Simulation summary

HSE06 predicts that MgZr2Sn in I4/mmm has a density of states N(E) averaged over approximately EF ± 0.2 eV of 0.459 states/eV per atom, an average vF of 5.314 10⁵ m/s, a shear modulus (VRH average) of 55.86 GPa, a Hill-averaged Young's modulus of 139.9 GPa, a single-crystal elastic constant C11 of 141.1 GPa and a single-crystal elastic constant C12 of 77.81 GPa.

OFR2 predicts that CrB-type yttrium monosilicide has a density of states N(E) averaged over approximately EF ± 0.2 eV of 0.507 states/eV per atom and an average vF of 4.497 10⁵ m/s.

optPBE-vdW predicts that Cs2NaCdF6 in Fm-3m (at 4 GPa) (remark: doubtful: the average over energy may be far from the value at the Fermi level itself, and can even change the other way) has a density of states N(E) averaged over approximately EF ± 0.2 eV of 0.860 states/eV per atom.

HSE06 gives MoPd4 in R-3m a density of states N(E) averaged over approximately EF ± 0.2 eV of 0.806 states/eV per atom.